1. vanadium rhodium silicide V12RhSi3 in Pmmm: DFT-r2SCAN distance between nearest vanadium atoms 2.26 angstrom, nearest-neighbour V–Si distance 2.59 angstrom, nearest-neighbour V–Rh distance 2.60 angstrom
2. Li2La2Ge3 in Cmcm: DFT-r2SCAN spectral position of the reflectivity minimum 490 nm, reflectivity at the dip wavelength 44 %
3. C13H11ClCuN3 in Cmc21: r2SCAN+rVV10 K_0 15 GPa
4. BaPdPtIn2 in P4/nmm: DFT-r2SCAN plasma frequency 4.36 eV, Fermi velocity v_F (rms) 5.57 ×10⁵ m/s, ρ·λ 15.2 ×10⁻¹⁶ Ω m², min. plasma freq. 2.87 eV, highest plasma frequency ω_p in any direction 4.94 eV, ρλ product along the best axis 11.5 ×10⁻¹⁶ Ω m²
5. Rb2K2O(NO2)2 in Immm: r2SCAN with spin–orbit coupling valence-band spin-splitting energy 0.00 meV, VB spin-splitting coefficient α 0.00 eV Å, conduction-electron spin splitting 0.00 meV, spin-splitting parameter α of the conduction band 0.00 eV Å
6. radium calcium arsenide RaCa2As2 in P-3m1: r2SCAN+rVV10 E_hull 0.0 meV per atom, crystal binding energy relative to isolated atoms 3.81 eV/atom, theoretical density 4.48 g/cm³, E_form (SOC) -1.363 eV/atom
7. CaAg2SiS4 in I222: DFT-r2SCAN effective mass of electrons along the crystallographic a axis 0.22 m_e, m_e* along c 0.29 m_e, m_e*[010] 0.55 m_e
8. titanium copper antimonide Ti10CuSb5 in I422: DFT-r2SCAN CIELAB lightness 71, color coordinate a* 5, CIE b* 1, CIELAB chroma 5